Crystal	Space group	System	Theory	Remark	Density of states within about 0.4 eV of the Fermi level [states/eV per atom]
HfRu3C	No. 221	Ta(Hf) center, 1 in every 8 substituted	HSE06	-	0.213
AgIn2	No. 225	Vac(Ag)⁰ center, 24-atom supercell	r2SCAN+rVV10	doubtful	0.343
NbPd9Al2	P4/mmm	neutral Pd vacancy (site 2 of 4), 48-atom cell	mTASK	-	0.350
ordered Ti5Ge1.5Si1.5	No. 38	-	PBEsol	-	0.715